DFT results

Calculations on intermetallic Fe₃CoNi₈ [Cmmm] (+1% biaxial strain in the (001) plane) with GGA-PBEsol yield a magnetization M of 1.25 μB/atom.
Calculations on CoPtAl2 [P21] (-1.5% uniaxial strain along [100]) with GGA-PBEsol yield a magnetization M of 0.14 μB/atom.
With HSE06 hybrid DFT, we obtain for CrPt2Cd [P4/mmm] (-1.2% uniaxial strain along [110]) a magnetization M of 0.00 μB/atom.
Calculations on a 2D sheet of CoCrS₂Br₂ (+2% uniaxial strain along a shortest lattice vector, other dimensions held) with DFT-LDA yield a magnetization M of 0.50 μB/atom.